First-principles data

BaGe$_6$N$_8$ (Imm2, No. 44), compare: mixture by BEEF-vdW against the same mixture relaxed again => E(compound) − E(competing-phase mixture) in BEEF-vdW -38 meV atom⁻¹
FeZrSbO$_6$(100) slab (P4$_2$nm, No. 102) by r²SCAN+U => γ$_{surf}$ 1.30 J m-2
LiCuIn$_2$S$_4$ (I$\bar{4}$, No. 82) by DFT (r2SCAN) => bulk elastic modulus 55 GPa
GdAgTe$_2$ (P$\bar{4}$2$_1$m, No. 113) by hybrid DFT (HSE06) (remark: the magnetic order is undecided) => magnetic moment 0.00 μ_B/atom
AlZrTaO$_6$ (P4$_2$nm, No. 102) by the RPA on the volume (on r²SCAN's orbitals) => equilibrium volume V$_0$ within the random phase approximation (RPA) 11.13 Å^3/atom
HgMoO4 (I41/a) by AFQMC on cohesion (against r²SCAN) => AFQMC correction to the cohesive energy 0.03 eV atom⁻¹
Fe8Co2Ge (C2/m) by DFT (r2SCAN) => maximum on-site magnetic moment 2.86 μ_B, magnetization 2.24 T, abs(P(E$_F$)) 34.5 %, energy of the lowest non-ferromagnetic order relative to the ferromagnetic state 62 meV per magnetic atom
Rh$_3$CuZn$_4$ (I4/mmm, No. 139) by DFT (r2SCAN) => magnetic moment 0.00 μ_B/atom
Cu$_2$Cr$_3$TiS$_8$ (R$\bar{3}$m, No. 166) by DFT (r2SCAN) => volumetric mass density 4.04 g/cm3, energy relative to the most stable decomposition products 2 meV atom⁻¹, cohesive energy 4.35 eV atom⁻¹, D(E$_F$) 0.36 per eV per atom
orthorhombic magnesium germanium nitride by DFT (r2SCAN) => volume 11.7 Å^3/atom
In$_5$SnSb$_3$Te(232) slab (P1, No. 1) by r²SCAN+rVV10 => γ$_{surf}$ 0.54 J m-2
Al$_4$GeO$_8$ (C2/m, No. 12) by DFT (r2SCAN) => heat of formation -2.96 eV atom⁻¹
Sr$_2$Ir$_3$O$_8$ (R$\bar{3}$m, No. 166), double counting: following, bands: pbesol, kelvin: 600 by PBEsol+DMFT at 600 K => spectral weight on magnetic ions normalised to the total at the poorer edge of the DMFT energy gap, assigned 0 if there is no gap or a broad band sets it 0.00 %
C2AS (P$\bar{4}$2$_1$m, No. 113) by DFT (r2SCAN) => computed band-gap energy 5.08 eV; vs observed: optical gap = 5.74 eV (tetragonal, powder, host absorption edge, undoped, diffuse reflectance)
KBiO$_2$ (C2/c, No. 15) by DFT (r2SCAN) => volumetric mass density 6.09 g/cm3, energy relative to the most stable decomposition products -42 meV atom⁻¹, cohesive energy 3.68 eV atom⁻¹
RbAuTe (Pmma, No. 51) by r²SCAN+rVV10 => bulk elastic modulus 19 GPa